{"formula": "low-density amorphous SiO2", "case": "one Kr atom, saddle point at a single cell's diffusion bottleneck, in an Si9O9 ring, centered 2.76 Å from the closest atom of the guest-free glass, closest contact d(Kr–O) = 2.98 Å", "xc": "r2SCAN+rVV10", "remark": "the glass is a bond-switching model", "atoms-in-molecules (AIM) charge on krypton [e]": 0.02, "maximum displacement d_max of any glass atom [Å]": 0.24, "ΔE_strain of the amorphous host [eV]": 0.11}
{"formula": "non-crystalline HfO2", "case": "one Kr atom, at rest in the lowest-energy site of one cell, centered 1.94 Å from the nearest atom of the pristine glass, shortest contact Kr–O 2.70 Å", "xc": "r2SCAN+rVV10", "remark": "a learned potential made the glass; bonds of the glass change", "atoms-in-molecules (AIM) charge on krypton [e]": 0.01, "maximum displacement d_max of any glass atom [Å]": 1.14, "ΔE_strain of the amorphous host [eV]": 1.16, "strain energy not recovered on removing the gas [eV]": 0.17}
{"formula": "organosilicate glass (SiCOH) with CH2 as a quarter of its bridges (modelled as Si32C16O48H32)", "case": "one Kr atom, at one cell's bottleneck, in a ring of 10 Si, 3 C and 7 O atoms, centred 1.6 Å from the nearest atom of the undisturbed glass, closest contact Kr to H 2.42 Å, at the transition state", "xc": "r2SCAN+rVV10", "remark": "the glass is a bond-switching model", "atoms-in-molecules (AIM) charge on krypton [e]": 0.01, "maximum displacement d_max of any glass atom [Å]": 1.29, "ΔE_strain of the amorphous host [eV]": 0.89}
{"formula": "hydrogenated amorphous carbon (a-C:H) with 36% H (modelled as C96H54)", "case": "one Kr atom, at one cell's lowest site, centred 2.38 Å from the nearest atom of the undisturbed glass, closest contact Kr to H 2.60 Å, at rest", "xc": "r2SCAN+rVV10", "remark": "the glass is a bond-switching model", "atoms-in-molecules (AIM) charge on krypton [e]": 0.00, "maximum displacement d_max of any glass atom [Å]": 0.27, "ΔE_strain of the amorphous host [eV]": 0.07}
{"formula": "phosphosilicate glass with one P to eight Si (modelled as Si32P4O74)", "case": "one Kr atom, at one cell's lowest site, centred 3.08 Å from the nearest atom of the undisturbed glass, closest contact Kr to O 3.18 Å, at rest", "xc": "r2SCAN+rVV10", "remark": "the glass is a bond-switching model", "atoms-in-molecules (AIM) charge on krypton [e]": 0.02, "maximum displacement d_max of any glass atom [Å]": 0.12, "ΔE_strain of the amorphous host [eV]": 0.01}
{"formula": "hydrogenated amorphous silicon carbide (SiC:H) with 42% H (modelled as Si40C44H60)", "case": "one Kr atom, at one cell's bottleneck, centred 1.64 Å from the nearest atom of the undisturbed glass, closest contact Kr to H 2.08 Å, at the transition state", "xc": "r2SCAN+rVV10", "remark": "the glass is a bond-switching model", "atoms-in-molecules (AIM) charge on krypton [e]": 0.00, "maximum displacement d_max of any glass atom [Å]": 1.30, "ΔE_strain of the amorphous host [eV]": 0.79}
{"formula": "non-crystalline AlN", "case": "one Kr atom, at rest in the lowest-energy site of one cell, centered 2.5 Å from the nearest atom of the pristine glass, shortest contact Kr–Al 2.61 Å", "xc": "r2SCAN+rVV10", "remark": "a learned potential made the glass", "atoms-in-molecules (AIM) charge on krypton [e]": -0.13, "maximum displacement d_max of any glass atom [Å]": 0.19, "ΔE_strain of the amorphous host [eV]": 0.35}
{"formula": "Si30C10O55H30 supercell representing OSG (SiCOH) with 1 terminal methyl per 3 Si", "case": "one Kr atom, transition state at a single cell's bottleneck: centre to nearest atom of the empty glass 1.23 Å, shortest guest–glass separation Kr···H 2.73 Å", "xc": "r2SCAN+rVV10", "remark": "the glass is a bond-switching model", "atoms-in-molecules (AIM) charge on krypton [e]": 0.01, "maximum displacement d_max of any glass atom [Å]": 2.28, "ΔE_strain of the amorphous host [eV]": 0.78}
{"formula": "SiO2 glass with six Si atoms per OH group (represented by Si36O75H6)", "case": "one Kr atom, at rest in the lowest-energy site of one cell, centered 3.26 Å from the nearest atom of the pristine glass, shortest contact Kr–O 3.29 Å", "xc": "r2SCAN+rVV10", "remark": "the glass is a bond-switching model", "atoms-in-molecules (AIM) charge on krypton [e]": 0.01, "maximum displacement d_max of any glass atom [Å]": 0.04, "ΔE_strain of the amorphous host [eV]": 0.00}
{"formula": "amorphous sp²-bonded BN", "case": "one Kr atom, at one cell's lowest site, centred 3.19 Å from the nearest atom of the undisturbed glass, closest contact Kr to B 3.19 Å, at rest", "xc": "r2SCAN+rVV10", "remark": "the glass is a bond-switching model", "atoms-in-molecules (AIM) charge on krypton [e]": 0.00, "maximum displacement d_max of any glass atom [Å]": 0.03, "ΔE_strain of the amorphous host [eV]": 0.00}
{"formula": "borophosphosilicate glass with three B and two P to 14 Si (modelled as Si28B6P4O75)", "case": "one Kr atom, at one cell's lowest site, centred 3.06 Å from the nearest atom of the undisturbed glass, closest contact Kr to O 3.18 Å, at rest", "xc": "r2SCAN+rVV10", "remark": "the glass is a bond-switching model", "atoms-in-molecules (AIM) charge on krypton [e]": 0.02, "maximum displacement d_max of any glass atom [Å]": 0.13, "ΔE_strain of the amorphous host [eV]": 0.01}
{"formula": "amorphous HfSiO4", "case": "one Kr atom, at one cell's bottleneck, in a ring of 1 Hf, 5 Si and 6 O atoms, centred 1.86 Å from the nearest atom of the undisturbed glass, closest contact Kr to O 2.58 Å, at the transition state", "xc": "r2SCAN+rVV10", "remark": "a learned potential made the glass", "atoms-in-molecules (AIM) charge on krypton [e]": 0.01, "maximum displacement d_max of any glass atom [Å]": 0.75, "ΔE_strain of the amorphous host [eV]": 1.56}
{"formula": "amorphous SiOCN with 11 at.% H (Si40O40N18C10H14 model)", "case": "one Kr atom, at one cell's bottleneck, in a ring of 11 Si, 2 C, 2 N and 7 O atoms, centred 2.29 Å from the nearest atom of the undisturbed glass, closest contact Kr to H 2.47 Å, at the transition state", "xc": "r2SCAN+rVV10", "remark": "the glass is a bond-switching model", "atoms-in-molecules (AIM) charge on krypton [e]": 0.02, "maximum displacement d_max of any glass atom [Å]": 0.27, "ΔE_strain of the amorphous host [eV]": 0.19}
{"formula": "amorphous SiBCN with 8 at.% H (Si28B24N54C8H10 model)", "case": "one Kr atom, at one cell's bottleneck, in a ring of 4 Si, 3 B and 7 N atoms, centred 1.6 Å from the nearest atom of the undisturbed glass, closest contact Kr to B 2.17 Å, at the transition state", "xc": "r2SCAN+rVV10", "remark": "the glass is a bond-switching model", "atoms-in-molecules (AIM) charge on krypton [e]": 0.00, "maximum displacement d_max of any glass atom [Å]": 1.09, "ΔE_strain of the amorphous host [eV]": 2.05}
{"formula": "non-crystalline Si4O5N2", "case": "one Kr atom, transition state, bottleneck of one cell, ring atoms: 8 Si, 4 N and 4 O, center to nearest atom of unperturbed glass: 1.77 Å, shortest contact: 2.53 Å for Kr–O", "xc": "r2SCAN+rVV10", "remark": "a learned potential made the glass", "atoms-in-molecules (AIM) charge on krypton [e]": 0.03, "maximum displacement d_max of any glass atom [Å]": 0.85, "ΔE_strain of the amorphous host [eV]": 2.06}
{"formula": "amorphous Al2O3", "case": "one Kr atom, at one cell's lowest site, centred 0.66 Å from the nearest atom of the undisturbed glass, closest contact Kr to O 2.94 Å, at rest", "xc": "r2SCAN+rVV10", "remark": "a learned potential made the glass; bonds of the glass change", "atoms-in-molecules (AIM) charge on krypton [e]": 0.00, "maximum displacement d_max of any glass atom [Å]": 2.42, "ΔE_strain of the amorphous host [eV]": 2.23, "strain energy not recovered on removing the gas [eV]": 2.09}